Computed values

## Ba2Pd6SnP (R-3m)
r2SCAN results
average Bader volume of Ba: 27.0 Å3
average Bader volume of Pd: 21.7 Å3
average Bader volume of Sn: 22.1 Å3
average Bader volume of P: 15.5 Å3

## Ta2NiPt (P4mm)
r2SCAN results
5d-projected electron count per Ta site in the occupied bands: 4.0
E_F-referenced center of mass of the occupied Ta 5d partial DOS: -2.89 eV
3d-projected electron count per Ni site in the occupied bands: 8.8
E_F-referenced center of mass of the occupied Ni 3d partial DOS: -2.12 eV
5d-projected electron count per Pt site in the occupied bands: 8.8
E_F-referenced center of mass of the occupied Pt 5d partial DOS: -4.26 eV